Relaxed structures from a DFT study of As on Ga's site at the P core of the 90° Shockley partial in GaP (F-43m)

They can include metastable forms and reference structures, such as a clean host or a free molecule. Learned potentials proposed many of the starting structures, and made any amorphous part.

The defect in the dipole's cell (AsGa287P288), relaxed in r2SCAN:
576
Lattice="18.8726 -18.9398 0.0166 21.1277 18.9398 -0.0294 0 0 15.4207" pbc="T T T"
P 19.647 -16.178 0.022
Ga 21.853 -15.386 0.018
P 15.098 -12.984 0.015
P 21.75 -13.025 0.009
Ga 17.328 -12.205 0.014
P 10.565 -9.848 0.023
P 17.285 -9.842 0.008
Ga 28.333 -6.08 -0.002
Ga 8.263 -5.877 0.02
P 8.173 -3.518 0.017
Ga 3.651 -2.76 0.023
P 36.702 -0.394 -0.012
Ga 1.056 0.398 0.029
P 34.125 2.791 -0.005
Ga 29.465 3.443 0.041
Ga 16.011 3.617 -0.008
Ga 36.353 3.597 -0.009
P 29.462 5.841 0.039
P 22.693 5.92 -0.011
P 16.077 5.961 0
Ga 18.281 6.734 -0.008
Ga 24.937 6.692 -0.004
Ga 31.7 6.702 0.005
P 11.668 9.051 -0.015
P 18.292 9.089 0.004
P 24.962 9.06 -0.001
Ga 13.866 9.842 0.028
Ga 20.504 9.874 -0.004
Ga 27.198 9.854 0.012
P 20.457 12.235 0.001
P 27.166 12.225 -0.001
Ga 16.016 12.999 0.022
Ga 22.675 13.018 -0.004
P 22.559 15.379 -0.007
Ga 18.091 16.176 0.008
P 34.777 -3.574 0.053
P 3.301 -0.405 0.076
Ga 7.595 0.387 0.052
P 13.824 12.2 0.079
Ga 30.46 -2.907 0.236
Ga 13.392 0.591 0.226
P 30.02 -0.549 0.656
Ga 11.168 0.585 1.291
P 27.924 -0.592 1.639
P 11.771 -3.424 1.788
Ga 23.421 0.4 1.833
P 10.562 2.83 1.822
P 18.439 -13.006 1.942
P 25.048 -12.988 1.911
Ga 13.969 -12.199 1.949
Ga 20.656 -12.226 1.936
P 20.613 -9.865 1.929
P 27.222 -9.866 1.908
P 13.933 -9.827 1.937
Ga 22.826 -9.08 1.925
Ga 29.445 -9.14 1.927
Ga 16.174 -9.044 1.939
P 29.427 -6.803 1.934
P 16.201 -6.677 1.938
P 22.845 -6.722 1.918
P 9.45 -6.63 1.942
Ga 25.062 -5.964 1.911
Ga 18.446 -5.902 1.928
Ga 11.709 -5.81 1.875
P 25.136 -3.6 1.893
P 18.569 -3.538 1.928
Ga 27.357 -2.914 1.875
Ga 14.123 -2.691 1.899
Ga 20.816 -2.744 1.91
P 21.155 -0.392 1.89
P 33.479 -0.387 1.859
Ga 16.837 0.404 1.941
Ga 37.766 0.427 1.92
P 4.078 2.759 1.928
P 17.05 2.768 1.918
P 23.724 2.752 1.889
Ga 26.016 3.494 1.889
Ga 6.249 3.605 1.891
Ga 19.264 3.564 1.915
Ga 32.999 3.559 1.948
Ga 12.724 3.673 1.892
P 19.365 5.926 1.919
P 26.077 5.873 1.912
P 32.86 5.921 1.929
P 12.77 6 1.918
Ga 8.376 6.734 1.869
Ga 14.98 6.732 1.926
Ga 21.586 6.718 1.917
P 28.346 9.048 1.938
P 14.979 9.078 1.944
P 21.614 9.082 1.924
Ga 17.181 9.866 1.931
Ga 23.842 9.868 1.924
P 17.134 12.223 1.94
P 23.809 12.235 1.926
Ga 19.336 13.015 1.929
Ga 26.039 13.039 1.929
P 19.218 15.376 1.926
Ga 21.417 16.171 1.918
P 21.112 18.534 1.919
P 16.337 -16.153 1.954
Ga 18.556 -15.365 1.952
Ga 9.444 -9.025 1.956
Ga 31.6 -5.966 2.038
P 4.82 -3.535 1.958
Ga 33.676 -2.787 1.982
Ga 7.053 -2.687 1.984
P 14.641 -0.378 1.97
Ga 4.45 0.403 1.988
P 30.76 2.668 1.977
Ga 28.334 6.651 1.965
P 6.736 -0.332 2.103
P 31.512 -3.595 2.179
As 31.261 0.336 2.426
P 11.319 -0.348 3.519
P 24.506 -0.424 3.732
Ga 26.795 0.339 3.693
Ga 26.117 -9.122 3.839
P 26.108 -6.783 3.844
P 12.814 -6.623 3.836
Ga 21.771 -5.917 3.844
P 28.301 -3.769 3.84
P 21.892 -3.554 3.831
Ga 24.119 -2.77 3.82
Ga 10.754 -2.64 3.768
Ga 20.089 0.408 3.844
Ga 34.494 0.429 3.832
P 27.172 2.675 3.81
P 13.752 2.768 3.806
P 20.362 2.766 3.834
P 7.288 2.883 3.839
Ga 15.957 3.554 3.839
Ga 22.608 3.556 3.818
Ga 9.486 3.651 3.767
P 16.048 5.917 3.85
P 22.705 5.922 3.835
P 9.474 5.991 3.791
Ga 11.678 6.743 3.844
Ga 18.259 6.707 3.845
Ga 24.95 6.699 3.833
P 24.982 9.077 3.844
P 27.219 12.281 3.85
P 22.543 15.37 3.848
P 19.656 -16.174 3.881
Ga 21.863 -15.382 3.876
P 15.101 -12.994 3.877
P 21.753 -13.025 3.865
Ga 17.33 -12.211 3.871
Ga 23.956 -12.237 3.853
P 10.567 -9.858 3.877
P 23.909 -9.884 3.85
P 17.29 -9.848 3.862
Ga 19.517 -9.069 3.857
Ga 12.801 -9.013 3.859
P 19.548 -6.706 3.85
Ga 28.325 -6.087 3.857
Ga 15.082 -5.863 3.864
Ga 8.335 -5.772 3.876
P 34.814 -3.575 3.884
P 15.178 -3.495 3.869
P 8.354 -3.359 3.879
Ga 3.628 -2.769 3.875
Ga 17.469 -2.73 3.854
P 3.301 -0.409 3.873
P 17.834 -0.383 3.901
P 36.719 -0.392 3.852
Ga 1.075 0.404 3.861
Ga 13.531 0.39 3.88
P 34.12 2.777 3.884
Ga 29.521 3.347 3.94
Ga 36.349 3.587 3.861
P 29.481 5.782 3.878
Ga 31.703 6.688 3.863
P 11.668 9.079 3.852
P 18.28 9.067 3.853
Ga 13.877 9.835 3.872
Ga 20.492 9.861 3.851
Ga 27.224 9.89 3.854
P 13.85 12.18 3.909
P 20.448 12.223 3.855
Ga 16.032 13 3.868
Ga 22.665 13.01 3.851
Ga 18.119 16.179 3.857
Ga 7.728 0.575 4.104
Ga 30.378 -2.832 4.156
P 29.757 -0.57 4.709
Ga 9.949 0.572 5.164
P 27.734 -0.667 5.58
P 21.19 -0.4 5.743
P 33.437 -0.441 5.725
Ga 23.44 0.401 5.691
P 10.53 2.818 5.677
P 23.718 2.755 5.738
Ga 25.996 3.513 5.724
Ga 12.732 3.575 5.742
Ga 8.378 6.726 5.733
P 16.331 -16.165 5.823
Ga 18.551 -15.373 5.814
P 18.435 -13.013 5.802
P 25.046 -12.988 5.794
Ga 13.963 -12.2 5.801
Ga 20.652 -12.232 5.795
P 20.606 -9.873 5.787
P 27.222 -9.869 5.768
P 13.933 -9.83 5.784
Ga 16.175 -9.051 5.788
Ga 22.818 -9.089 5.777
Ga 29.435 -9.122 5.794
Ga 9.443 -9.03 5.801
P 29.427 -6.785 5.8
P 16.207 -6.687 5.778
P 22.829 -6.736 5.775
P 9.447 -6.635 5.801
Ga 25.041 -5.987 5.771
Ga 18.451 -5.908 5.776
Ga 11.704 -5.813 5.781
P 4.794 -3.561 5.796
P 25.087 -3.641 5.768
P 18.58 -3.547 5.767
P 11.757 -3.422 5.778
Ga 27.285 -2.958 5.759
Ga 20.826 -2.75 5.758
Ga 33.723 -2.805 5.812
Ga 7.013 -2.701 5.789
Ga 14.08 -2.671 5.817
Ga 4.288 0.392 5.836
Ga 16.685 0.413 5.82
Ga 37.796 0.417 5.781
P 4.07 2.761 5.793
P 17.031 2.767 5.771
Ga 6.251 3.604 5.79
Ga 19.258 3.555 5.758
Ga 32.956 3.557 5.825
P 12.759 5.931 5.755
P 19.36 5.921 5.771
P 26.071 5.886 5.754
P 32.86 5.922 5.792
Ga 14.964 6.709 5.778
Ga 21.585 6.708 5.763
Ga 28.33 6.655 5.78
P 14.973 9.061 5.796
P 21.609 9.073 5.775
P 28.343 9.05 5.776
Ga 17.178 9.849 5.781
Ga 23.839 9.854 5.771
P 17.139 12.204 5.786
P 23.798 12.22 5.776
Ga 19.338 13.011 5.786
Ga 26.026 13.02 5.772
P 19.225 15.372 5.785
Ga 21.425 16.173 5.782
P 21.158 18.541 5.779
Ga 31.629 -6.029 5.863
P 31.596 -3.693 5.938
P 6.478 -0.387 5.863
P 14.391 -0.32 5.934
P 30.739 2.676 5.922
Ga 31.257 0.355 6.229
P 9.795 -0.375 7.373
Ga 10.398 -2.667 7.617
P 24.499 -0.417 7.613
Ga 26.781 0.364 7.557
Ga 34.519 0.37 7.628
P 27.118 2.709 7.65
Ga 9.502 3.621 7.62
P 19.654 -16.178 7.744
Ga 21.858 -15.381 7.735
P 15.081 -13.006 7.733
P 21.757 -13.019 7.723
Ga 17.314 -12.218 7.729
Ga 23.953 -12.197 7.71
P 10.561 -9.855 7.733
P 17.278 -9.853 7.72
P 23.921 -9.848 7.706
Ga 19.508 -9.071 7.715
Ga 26.137 -9.084 7.694
Ga 12.803 -9.044 7.713
P 12.839 -6.667 7.688
P 19.536 -6.707 7.71
P 26.151 -6.73 7.699
Ga 28.368 -5.98 7.72
Ga 8.261 -5.878 7.728
Ga 15.098 -5.894 7.707
Ga 21.762 -5.92 7.703
P 21.874 -3.554 7.698
P 28.427 -3.617 7.706
P 34.816 -3.632 7.729
P 8.171 -3.518 7.727
P 15.225 -3.534 7.698
Ga 3.649 -2.763 7.74
Ga 24.099 -2.766 7.687
Ga 17.493 -2.748 7.696
P 17.847 -0.399 7.689
P 36.733 -0.415 7.703
Ga 20.083 0.407 7.657
P 34.095 2.72 7.741
P 7.342 2.77 7.695
P 20.352 2.764 7.683
P 13.824 2.887 7.694
Ga 16.012 3.619 7.699
Ga 22.598 3.553 7.669
Ga 36.319 3.571 7.725
P 22.696 5.915 7.689
P 29.441 5.853 7.727
P 9.469 5.962 7.654
P 16.076 5.965 7.708
Ga 11.679 6.707 7.68
Ga 18.281 6.735 7.701
Ga 24.94 6.685 7.687
Ga 31.684 6.692 7.712
P 11.67 9.044 7.69
P 18.289 9.09 7.714
P 24.962 9.055 7.699
Ga 13.874 9.818 7.732
Ga 27.199 9.847 7.706
Ga 20.503 9.871 7.707
P 20.454 12.232 7.716
P 27.165 12.22 7.702
Ga 16.036 12.959 7.717
Ga 22.673 13.015 7.709
P 22.556 15.376 7.713
Ga 18.111 16.156 7.717
P 3.304 -0.407 7.803
Ga 1.062 0.397 7.772
Ga 7.593 0.386 7.764
Ga 29.425 3.464 7.76
P 13.843 12.163 7.776
Ga 30.645 -2.898 7.921
Ga 13.393 0.59 7.934
P 31.259 -0.614 8.458
Ga 11.171 0.582 8.998
P 33.298 -0.59 9.417
P 11.771 -3.425 9.497
P 27.668 -0.478 9.528
Ga 23.371 0.404 9.538
P 10.564 2.827 9.53
P 25.048 -12.99 9.622
Ga 20.651 -12.229 9.647
P 13.909 -9.862 9.647
P 20.611 -9.868 9.639
P 27.218 -9.873 9.617
Ga 29.439 -9.157 9.629
Ga 16.154 -9.066 9.648
Ga 22.825 -9.078 9.635
P 29.425 -6.825 9.633
P 16.188 -6.694 9.648
P 22.846 -6.719 9.628
Ga 25.062 -5.951 9.62
Ga 18.433 -5.913 9.638
Ga 11.708 -5.81 9.584
P 25.147 -3.588 9.609
P 18.554 -3.547 9.638
Ga 27.36 -2.842 9.614
Ga 14.124 -2.691 9.607
Ga 20.796 -2.75 9.618
P 21.12 -0.395 9.599
Ga 16.845 0.404 9.644
P 4.083 2.757 9.641
P 17.054 2.77 9.624
P 23.7 2.754 9.598
Ga 25.98 3.515 9.596
Ga 6.252 3.603 9.602
Ga 19.27 3.563 9.62
Ga 12.727 3.668 9.6
P 32.797 5.84 9.635
P 19.367 5.926 9.628
P 26.061 5.888 9.619
P 12.772 5.994 9.625
Ga 8.374 6.729 9.578
Ga 14.982 6.728 9.639
Ga 21.591 6.713 9.623
P 21.614 9.078 9.634
P 28.338 9.063 9.641
Ga 17.181 9.861 9.648
Ga 23.844 9.861 9.631
P 23.808 12.229 9.637
Ga 19.331 13.01 9.648
Ga 26.04 13.032 9.637
Ga 21.408 16.168 9.64
P 16.328 -16.17 9.673
Ga 18.548 -15.373 9.668
P 18.432 -13.014 9.654
Ga 13.918 -12.248 9.657
Ga 9.441 -9.022 9.661
P 9.449 -6.628 9.65
Ga 31.616 -6.063 9.747
P 4.821 -3.541 9.67
Ga 33.731 -2.913 9.672
Ga 7.054 -2.69 9.696
P 14.647 -0.378 9.676
Ga 4.456 0.4 9.707
Ga 37.712 0.407 9.663
P 30.485 2.651 9.745
Ga 32.838 3.435 9.65
Ga 28.314 6.674 9.654
P 14.979 9.073 9.661
P 17.129 12.217 9.662
P 19.208 15.37 9.653
P 21.079 18.529 9.652
P 6.739 -0.335 9.817
P 31.57 -3.728 9.873
Ga 29.814 0.368 10.015
P 11.325 -0.348 11.228
Ga 26.56 0.367 11.396
Ga 26.113 -9.131 11.548
P 26.102 -6.791 11.548
P 12.811 -6.627 11.544
P 28.307 -3.8 11.524
P 21.869 -3.562 11.54
Ga 24.088 -2.777 11.524
Ga 10.757 -2.64 11.477
P 24.359 -0.418 11.494
P 36.528 -0.408 11.544
Ga 34.196 0.376 11.539
P 13.755 2.768 11.517
P 20.357 2.766 11.548
P 7.292 2.879 11.549
Ga 9.488 3.647 11.476
Ga 15.961 3.553 11.55
Ga 22.601 3.558 11.536
P 22.704 5.923 11.55
P 9.474 5.986 11.499
P 19.661 -16.179 11.588
Ga 21.866 -15.383 11.585
P 15.069 -13.023 11.581
P 21.751 -13.027 11.573
Ga 17.306 -12.23 11.577
Ga 23.955 -12.24 11.562
P 10.559 -9.86 11.584
P 17.275 -9.865 11.571
P 23.905 -9.888 11.559
Ga 19.505 -9.079 11.565
Ga 12.794 -9.019 11.566
P 19.536 -6.716 11.559
Ga 28.322 -6.119 11.553
Ga 15.077 -5.868 11.573
Ga 21.759 -5.924 11.551
Ga 8.336 -5.772 11.585
P 34.79 -3.591 11.641
P 15.173 -3.498 11.579
P 8.357 -3.36 11.589
Ga 3.627 -2.773 11.587
Ga 17.461 -2.733 11.565
P 3.294 -0.413 11.585
P 17.823 -0.384 11.613
Ga 1.065 0.398 11.574
Ga 13.538 0.39 11.588
Ga 20.073 0.409 11.56
P 27.068 2.697 11.551
P 34.045 2.738 11.566
Ga 29.38 3.479 11.643
Ga 36.301 3.553 11.554
P 16.05 5.917 11.564
P 29.429 5.862 11.61
Ga 11.679 6.732 11.551
Ga 18.261 6.706 11.559
Ga 24.947 6.704 11.551
Ga 31.682 6.686 11.563
P 11.668 9.064 11.554
P 18.278 9.069 11.572
P 24.981 9.079 11.558
Ga 13.877 9.818 11.599
Ga 20.493 9.858 11.564
Ga 27.222 9.891 11.568
P 20.445 12.221 11.572
P 27.22 12.281 11.562
Ga 16.022 12.986 11.599
Ga 22.664 13.005 11.564
P 22.541 15.366 11.563
Ga 18.086 16.179 11.577
P 13.844 12.159 11.652
Ga 30.414 -2.938 11.783
Ga 7.736 0.573 11.814
P 29.793 -0.632 12.243
Ga 9.956 0.572 12.874
P 27.742 -0.66 13.145
Ga 27.296 -2.971 13.423
Ga 23.375 0.414 13.447
P 10.532 2.819 13.388
Ga 8.377 6.718 13.441
P 16.322 -16.168 13.506
Ga 18.546 -15.378 13.509
P 18.429 -13.017 13.505
P 25.044 -12.993 13.503
Ga 13.956 -12.204 13.506
Ga 20.648 -12.235 13.5
P 20.603 -9.875 13.494
P 27.219 -9.879 13.475
P 13.928 -9.833 13.491
Ga 16.171 -9.054 13.496
Ga 22.815 -9.091 13.484
Ga 29.437 -9.147 13.496
Ga 9.443 -9.027 13.512
P 29.42 -6.816 13.497
P 16.204 -6.69 13.487
P 22.827 -6.736 13.48
P 9.448 -6.633 13.511
Ga 25.04 -5.989 13.473
Ga 18.447 -5.911 13.487
Ga 11.705 -5.812 13.491
P 4.798 -3.562 13.505
P 25.089 -3.635 13.458
P 18.571 -3.55 13.479
P 11.757 -3.422 13.488
Ga 20.815 -2.753 13.473
Ga 7.017 -2.702 13.498
Ga 14.079 -2.671 13.529
P 21.148 -0.4 13.478
Ga 4.295 0.391 13.539
Ga 16.683 0.412 13.536
Ga 37.715 0.407 13.452
P 4.072 2.759 13.5
P 17.031 2.766 13.485
P 23.695 2.763 13.473
Ga 25.968 3.533 13.469
Ga 6.252 3.6 13.498
Ga 12.734 3.576 13.453
Ga 19.258 3.553 13.475
Ga 32.93 3.563 13.511
P 12.759 5.932 13.468
P 19.361 5.919 13.484
P 26.059 5.9 13.488
P 32.846 5.925 13.491
Ga 14.965 6.707 13.495
Ga 21.585 6.708 13.479
Ga 28.312 6.682 13.528
P 14.972 9.06 13.523
P 21.612 9.072 13.488
P 28.338 9.068 13.506
Ga 17.175 9.855 13.502
Ga 23.84 9.854 13.487
P 17.13 12.215 13.52
P 23.801 12.219 13.488
Ga 19.33 13.017 13.499
Ga 26.029 13.019 13.484
P 19.208 15.382 13.501
Ga 21.412 16.176 13.49
P 21.105 18.54 13.468
Ga 31.6 -6.01 13.588
Ga 33.664 -2.791 13.56
P 6.483 -0.388 13.57
P 33.249 -0.43 13.568
P 14.389 -0.32 13.647
P 30.68 2.729 13.572
P 31.527 -3.652 13.689
Ga 31.008 0.417 13.912
P 9.797 -0.375 15.083
Ga 26.83 0.336 15.213
Ga 10.399 -2.667 15.328
P 24.531 -0.421 15.311
Ga 34.496 0.454 15.346
Ga 9.503 3.623 15.331
Ga 23.945 -12.21 15.418
P 23.906 -9.865 15.414
Ga 19.514 -9.065 15.423
Ga 26.12 -9.116 15.402
Ga 12.809 -9.038 15.422
P 26.115 -6.773 15.404
P 12.841 -6.663 15.398
P 19.541 -6.702 15.419
Ga 15.101 -5.891 15.418
Ga 21.767 -5.919 15.411
P 28.331 -3.751 15.378
P 21.881 -3.553 15.403
P 15.225 -3.532 15.411
Ga 24.108 -2.768 15.385
Ga 17.493 -2.748 15.412
P 17.838 -0.399 15.411
Ga 20.069 0.409 15.392
P 27.153 2.686 15.363
P 7.342 2.771 15.405
P 20.347 2.765 15.405
P 13.822 2.889 15.407
Ga 22.591 3.56 15.4
P 9.47 5.965 15.365
Ga 11.68 6.711 15.393
